DFT results

[HSE] SnGe4Si (Imm2), +2% biaxial strain in the (001) plane, other dimensions held: computed energy gap = 0.20 eV